Calculated properties

When PdNb₂Te₅Se (Cm, no. 8) is calculated with rVV10, the density of states within about 0.4 eV of the Fermi energy is 0.337 states/eV per atom and the excess enthalpy over a mechanical mixture of C2/m PdNb₂Se₆ and C2/m PdNb₂Te₆ is 5.693 meV atom⁻¹.